[r2SCAN meta-GGA] Gd4O5 (C2): formation energy per atom = -3.31 eV atom⁻¹
[r2SCAN meta-GGA] NbVO5 (niobium vanadium oxide) (#84): modulus of rigidity (G) = 38 GPa, Young's modulus of elasticity = 90 GPa
[r2SCAN meta-GGA] diiron triselenide (Fe2Se3) (#59): bulk modulus B0 = 15 GPa
[r2SCAN meta-GGA] CsNiO2 (cesium nickel oxide) (#15): modulus of rigidity (G) = 12 GPa, Young's modulus of elasticity = 32 GPa
[r2SCAN+rVV10] ZrCrSe3F (#156): density = 5.59 g cm⁻³, energy relative to competing phases = 164 meV per atom, cohesive energy of the solid = 4.74 eV atom⁻¹
[r2SCAN meta-GGA] Co6PdPt intermetallic (#225): theoretical band gap = 0.00 eV
[r2SCAN meta-GGA] B17C5 (#1): modulus of rigidity (G) = 233 GPa, Young's modulus of elasticity = 535 GPa
[r2SCAN meta-GGA] CaSn(CO3)2 (P21/c): density = 3.78 g cm⁻³, energy relative to competing phases = 114 meV per atom, cohesive energy of the solid = 5.63 eV atom⁻¹
[r2SCAN+rVV10] Mn4HTe2Br3 (#156) (remark: the magnetic order is undecided): maximum local moment m_max = 4.54 μ_B, magnetization = 0.00 T, energy of the lowest non-ferromagnetic order relative to the ferromagnetic state = -108 meV per magnetic atom
[r2SCAN meta-GGA] PtAlNbO6 (platinum aluminum niobium oxide) (#18): formation energy per atom = -2.23 eV atom⁻¹
[r2SCAN+rVV10] GeSbAsSe5 (#2): mean atomic volume = 26.9 Å^3/atom
[r2SCAN+U] Cu2NiCl6 (copper nickel chloride) (#12): energy lowering from the most stable collinear to a spiral spin structure = 2.5 meV per magnetic atom, spin-spiral rotation angle per unit length = 188 ° per nm, modulation period of the spiral spin structure = 19 Å, deviation from collinearity of the nearest mutually rotated spins in the spin spiral = 63 deg
[r2SCAN meta-GGA] Y2Cr3Sn5 intermetallic (#63): formation energy per atom = -0.36 eV atom⁻¹
[PET-MAD, harmonic, on a structure that the potential relaxed and DFT didn't] ZnZrN (zinc zirconium nitride) (#129): frequency of the softest zone-centre optic mode with a machine-learning interatomic potential (negative when imaginary) = 11 cm⁻¹, highest Γ-point phonon frequency without LO-TO splitting (machine-learning potential) = 509 cm⁻¹, lowest phonon frequency at cell-doubling wavevectors from a machine-learning potential (negative if imaginary) = -58 cm⁻¹, frequency of the most unstable phonon mode with a machine-learned interatomic potential (negative, or 0 if all modes are stable) = -58 cm⁻¹, upper limit of the phonon spectrum predicted by an ML potential = 511 cm⁻¹
[r2SCAN+rVV10] SnAsS (#164), orbitals: As S Sn: theoretical isolated monolayer bandgap = 0.00 eV
[r2SCAN+U] Mn2FeOsO6 (manganese iron osmium oxide) (#146): bulk modulus B0 = 185 GPa
[r2SCAN+rVV10] Ti3CrSe6S2 (#8) (remark: the magnetic order is undecided): maximum local moment m_max = 2.62 μ_B, magnetization = 0.12 T, magnitude of the spin polarisation P at the Fermi energy = 40 %, energy of the lowest non-ferromagnetic order relative to the ferromagnetic state = 1 meV per magnetic atom
[r2SCAN meta-GGA] CaFeIn intermetallic (#62): mean atomic volume = 23.4 Å^3/atom
[r2SCAN+U] La2NiO5 (lanthanum nickel oxide) (#8): mean atomic volume = 13.0 Å^3/atom
[r2SCAN meta-GGA] NiAs-type CoSb (P63/mmc): density = 8.96 g cm⁻³, energy relative to competing phases = 70 meV per atom, density of states at the Fermi level = 0.49 per eV per atom; vs experimental value: density = 8.72 g/cm³ (hexagonal)
[r2SCAN meta-GGA] AgSnF6 (P-1): maximum local moment m_max = 0.62 μ_B, magnetization = 0.00 T, energy of the lowest non-ferromagnetic order relative to the ferromagnetic state = -2 meV per magnetic atom
[HSE06+D3] diarsenic trioxide (As2O3) (#150): theoretical min. direct gap = 4.79 eV, density = 3.71 g cm⁻³, energy relative to competing phases = 82 meV per atom; vs experimental value: As2O3 (cubic, Fd-3m): density = 3.87 g/cm³; As2O3 (monoclinic, P21/c): band gap = 4.0 eV
[HSE06 hybrid DFT] K2SeI6 (#14): theoretical min. direct gap = 1.99 eV, bandgap calculated with spin–orbit coupling (SOC) = 1.66 eV
[G0W0 from r2SCAN] PdBa2TeO6 (#87): theoretical difference between the direct and fundamental G0W0 band gaps without excitonic effects = 0.14 eV
[r2SCAN+U] bismuth uranate (Bi2UO6) (#164): modulus of rigidity (G) = 54 GPa, Young's modulus of elasticity = 145 GPa
[r2SCAN+U+rVV10] Cr2AuSbO4 (#143): maximum local moment m_max = 2.42 μ_B, magnetization = 0.00 T, magnitude of the spin polarisation P at the Fermi energy = 3 %, energy of the lowest non-ferromagnetic order relative to the ferromagnetic state = -59 meV per magnetic atom
[r2SCAN meta-GGA] PrCd3 (Fm-3m), (331) surface: E_surf = 0.87 J/m2
[a study of an altermagnet's splitting in HSE06 (with r2SCAN+U's k-mesh correction)] Cu3Be2O5 (P42/mmc) (remark: from a coarse k-mesh): average altermagnetic spin splitting (HSE06) = 0.392 eV
[r2SCAN meta-GGA] K2CrMnH7 (Pca21): maximum local moment m_max = 3.32 μ_B, magnetization = 0.00 T, energy of the lowest non-ferromagnetic order relative to the ferromagnetic state = -105 meV per magnetic atom
[r2SCAN meta-GGA] Zr2NbAl intermetallic (#131): formation energy per atom = -0.19 eV atom⁻¹
[r2SCAN meta-GGA] Ni3SnN (nickel tin nitride) (#221): formation energy per atom = -0.01 eV atom⁻¹
[r2SCAN meta-GGA] BaMg2In2N4 (barium magnesium indium nitride) (#86): mean atomic volume = 15.4 Å^3/atom